DFT results

1. La2InTe (Pmmm): r²SCAN near-Fermi-level density of states (DOS, window half-width ≈ 0.2 eV) 0.734 states/eV per atom, mean carrier speed at the Fermi energy 3.507 10⁵ m/s, E − E(Cmcm) 86.50 meV per atom
2. Ti6NiAl (Pm-3), biaxially strained by -0.5% in the (001) plane: optPBE-vdW near-Fermi-level density of states (DOS, window half-width ≈ 0.2 eV) 1.435 states/eV per atom, energy relative to the unstrained structure 0.632 meV per atom, average in-plane stress (tensile positive) -1.007 GPa
3. PbSiGe6 (I-4), -0.75% biaxial strain in the (110) plane: WC near-Fermi-level density of states (DOS, window half-width ≈ 0.2 eV) 0.025 states/eV per atom
4. Sr4Al5Zn (Amm2): HSE06 near-Fermi-level density of states (DOS, window half-width ≈ 0.2 eV) 0.502 states/eV per atom
5. MoFeIr2 (Pmmm), using the CrFeIr2 cell parameters: rSCAN near-Fermi-level density of states (DOS, window half-width ≈ 0.2 eV) 0.618 states/eV per atom, mean carrier speed at the Fermi energy 4.797 10⁵ m/s, spin polarization near the Fermi level -31.64 %, highest spin magnetic moment among all atomic sites 2.919 μB
6. Na2AgAuTe2 (P-6m2): MS0 near-Fermi-level density of states (DOS, window half-width ≈ 0.2 eV) 0.027 states/eV per atom
7. Hf6CoGa2 (P-62m), at p = 8 GPa: rMS-RPBEl near-Fermi-level density of states (DOS, window half-width ≈ 0.2 eV) 1.049 states/eV per atom
8. BaTaO2 (C2/m): r²SCAN+rVV10 near-Fermi-level density of states (DOS, window half-width ≈ 0.2 eV) 0.815 states/eV per atom, mean carrier speed at the Fermi energy 2.873 10⁵ m/s
9. CrIr (P4/mmm): WC+SOC near-Fermi-level density of states (DOS, window half-width ≈ 0.2 eV) 0.960 states/eV per atom, mean carrier speed at the Fermi energy 4.096 10⁵ m/s
10. V3Al (Pm-3n), +1.5% biaxial strain in the (001) plane, other dimensions held: PBEsol near-Fermi-level density of states (DOS, window half-width ≈ 0.2 eV) 1.837 states/eV per atom, energy relative to the unstrained structure 4.852 meV per atom, average in-plane stress (tensile positive) 4.089 GPa
11. NbNi2 (Immm), +3.6% shear strain between [001] and [100]: PBEsol near-Fermi-level density of states (DOS, window half-width ≈ 0.2 eV) 0.729 states/eV per atom, mean carrier speed at the Fermi energy 3.965 10⁵ m/s, energy relative to the unstrained structure 2.646 meV per atom, shear stress 1.782 GPa
12. MAX-phase Zr2InN, under uniaxial strain of +0.5% in the [0001] direction: PBEsol near-Fermi-level density of states (DOS, window half-width ≈ 0.2 eV) 0.408 states/eV per atom, energy relative to the unstrained structure 0.235 meV per atom, uniaxial stress (+ tensile, − compressive) 0.858 GPa
13. Na2ScTiO4 (P2/m): optB88-vdW near-Fermi-level density of states (DOS, window half-width ≈ 0.2 eV) 0.378 states/eV per atom, spin polarization near the Fermi level 84.09 %, highest spin magnetic moment among all atomic sites 0.740 μB
14. ScSbS (P4/nmm), under uniaxial strain of +4.5% in the [001] direction: TPSS near-Fermi-level density of states (DOS, window half-width ≈ 0.2 eV) 0.137 states/eV per atom
15. Co2AgRu4 (Imm2): LDA near-Fermi-level density of states (DOS, window half-width ≈ 0.2 eV) 1.218 states/eV per atom, spin polarization near the Fermi level -15.13 %, highest spin magnetic moment among all atomic sites 1.050 μB
16. Fe2O (P-3m1): r²SCAN+SOC near-Fermi-level density of states (DOS, window half-width ≈ 0.2 eV) 0.672 states/eV per atom, highest spin magnetic moment among all atomic sites 3.288 μB, magnitude of the largest atomic orbital magnetic moment 0.050 μB
17. Pt (R-3m), (0001) in-plane biaxial strain of +2%, no out-of-plane cell relaxation: PBEsol near-Fermi-level density of states (DOS, window half-width ≈ 0.2 eV) 1.999 states/eV per atom, mean carrier speed at the Fermi energy 3.171 10⁵ m/s, energy relative to the unstrained structure 23.40 meV per atom, average in-plane stress (tensile positive) 11.28 GPa
18. TaAu3 (Pmmn), using the ZrAu3 cell parameters: PBEsol near-Fermi-level density of states (DOS, window half-width ≈ 0.2 eV) 0.366 states/eV per atom, Voigt–Reuss–Hill shear modulus 53.80 GPa, Young's modulus E in the Hill approximation 144.6 GPa, ν_VRH 0.344, polycrystalline longitudinal sound velocity 3.544 km s⁻¹, vt (polycrystal) 1.728 km s⁻¹
19. CoAgRu6 (P2/m), using the CoAgCu6 cell parameters: r²SCAN near-Fermi-level density of states (DOS, window half-width ≈ 0.2 eV) 0.880 states/eV per atom, spin polarization near the Fermi level -10.74 %, highest spin magnetic moment among all atomic sites 1.728 μB
20. CaHgGe (P63mc): r²SCAN near-Fermi-level density of states (DOS, window half-width ≈ 0.2 eV) 0.064 states/eV per atom, E − E(P63/mmc) -32.13 meV per atom
21. PtZn7Ag (Fmm2): MS1 near-Fermi-level density of states (DOS, window half-width ≈ 0.2 eV) 0.241 states/eV per atom
22. ScHfAu4Si2 (Amm2), biaxially strained by -1.6% in the (001) plane: optB88-vdW near-Fermi-level density of states (DOS, window half-width ≈ 0.2 eV) 0.282 states/eV per atom
23. TaAg5Zn4 (P4/mmm): vdW-DF-cx near-Fermi-level density of states (DOS, window half-width ≈ 0.2 eV) 0.382 states/eV per atom
24. Co3Ni4 (R3), +3% shear deformation between [1-100] and [0001]: OFR2 near-Fermi-level density of states (DOS, window half-width ≈ 0.2 eV) 1.075 states/eV per atom, spin polarization near the Fermi level -72.10 %, highest spin magnetic moment among all atomic sites 1.705 μB
25. MoSi2-type Au2Al (I4/mmm): r²SCAN near-Fermi-level density of states (DOS, window half-width ≈ 0.2 eV) 0.223 states/eV per atom, mean carrier speed at the Fermi energy 12.31 10⁵ m/s, Voigt–Reuss–Hill shear modulus 30.19 GPa, Young's modulus E in the Hill approximation 84.83 GPa, ν_VRH 0.405
26. body-centered cubic Nb, (110) in-plane biaxial strain of +1.6%, no out-of-plane cell relaxation: rev-vdW-DF2 near-Fermi-level density of states (DOS, window half-width ≈ 0.2 eV) 1.638 states/eV per atom, mean carrier speed at the Fermi energy 5.243 10⁵ m/s, energy relative to the unstrained structure 10.49 meV per atom, average in-plane stress (tensile positive) 5.713 GPa
27. Hf3PbO (Cmcm), biaxially strained by -3% in the (010) plane: v2-sregTM near-Fermi-level density of states (DOS, window half-width ≈ 0.2 eV) 0.523 states/eV per atom
28. Ru3Co2 (I4/mmm), under uniaxial strain of -2.4% in the [001] direction: r²SCAN (remark: doubtful: it relaxed to a cell whose proportions differ from the given one's by over 8%) near-Fermi-level density of states (DOS, window half-width ≈ 0.2 eV) 0.923 states/eV per atom, spin polarization near the Fermi level -18.73 %, highest spin magnetic moment among all atomic sites 2.073 μB, μ_orb of the most magnetic element 0.070 μB, energy relative to the unstrained structure 3.915 meV per atom, uniaxial stress (+ tensile, − compressive) -4.227 GPa
29. Rh3Zn2Sb (P-3m1): rSCAN near-Fermi-level density of states (DOS, window half-width ≈ 0.2 eV) 0.534 states/eV per atom
30. η-AuSn4 (Ccce), +3.6% uniaxial strain along [100], other dimensions held: PBEsol near-Fermi-level density of states (DOS, window half-width ≈ 0.2 eV) 0.488 states/eV per atom, uniaxial stress (+ tensile, − compressive) 3.076 GPa
31. PtPdGe2 (Pmn21), biaxially strained by -0.75% in the (001) plane: PBEsol near-Fermi-level density of states (DOS, window half-width ≈ 0.2 eV) 0.263 states/eV per atom, energy relative to the unstrained structure 1.269 meV per atom, average in-plane stress (tensile positive) -1.637 GPa
32. AgAu2Sn (Cmc21): r²SCAN (remark: doubtful) near-Fermi-level density of states (DOS, window half-width ≈ 0.2 eV) 0.381 states/eV per atom